Calculated properties

With the study of a defect (r²SCAN+rVV10, against HSE06's band edges, with one trapped carrier's self-interaction removed), we obtain for Na on Ca's site in CaGeF6 [R-3] a defect formation energy E_f (E_F at midgap, most favorable chemical potentials) of -0.70 eV.
Calculations on interstitial Ne in HfTiC2 [R-3m] with r2SCAN yield a Ne binding energy (one added atom) of -8.34 eV, a ΔV_rel(Ne_i) of 15.5 Å³ and a ΔM_tot of the cell on adding one Ne atom of 0.00 μB.